Calculated properties

Compound & Space group & System & Method & Remark & Result \\
\hline
Lu2ZrO5 & Cmcm, orthorhombic & (001)-oriented surface, 10.7 Å film & r2SCAN meta-GGA & - & ionization potential (IP) 4.7 eV \\
Sc4TiAl3 & P4/mmm, tetragonal & neutral Sc vacancy, 32-atom cell & HSE06 hybrid DFT & - & density of states N(E) averaged over approximately E_F ± 0.4 eV 0.429 states/eV per atom; spin polarization near the Fermi level -3.52 %; total magnetic moment per cell 12.82 μB; maximum local spin moment 1.979 μB \\
Ag3TeS3F & R3m, rhombohedral & - & M06-HF & - & computed bandgap 7.6 eV \\
Y5TiN6 & C2/m, monoclinic & - & PET-MAD-S 1.6 (machine-learned potential) & without LO-TO splitting & top zone-centre optical mode 585 1/cm \\
Ir7Rh3 & P-1, triclinic & - & r2SCAN meta-GGA & - & a 3.830 angstrom; lattice parameter b 5.416 angstrom; unit-cell parameter c 7.166 angstrom \\
CaZnSi & P6_3/mmc, hexagonal & Li substituting for Zn, 1 in 8 & HSE06 hybrid DFT & - & substitutional energy 0.5 eV \\
ordered Cd0.8Hg0.2S0.8Se0.2 & Imm2, orthorhombic & (010)-oriented surface, 4.2 Å film & HSE06 hybrid DFT & - & computed E_g^dir 2.506 eV \\
parkerite-type Ni3Bi2Se2 & - & Pd substituting for Ni (site 1 of 3), 1 in 12 & GGA-PBEsol & - & substitutional energy -0.2 eV \\
GaAlSe3 & - & neutral Al vacancy in a sheet, 60-atom cell & r2SCAN+D3(BJ)-ATM & - & total magnetic moment per cell 3 μB; maximum local spin moment 0.411 μB \\
GaGe2Sb & I-42d, tetragonal & neutral antisite Ga on the Ge sublattice, 32-atom cell, from the pure elements & GGA-PBEsol & - & defect formation energy 0.0 eV \\
Sc4Pt3Ga & R-3m, rhombohedral & (11-20)-oriented surface, 11.6 Å film & TASK & - & E_vac − E_F 3.2 eV \\
Ti3TaIn2 & P4/mmm, tetragonal & (110)-oriented surface, 9.3 Å film & WC & doubtful: it includes the strain energy of another functional's geometry & γ_surf 1.9 J/m² \\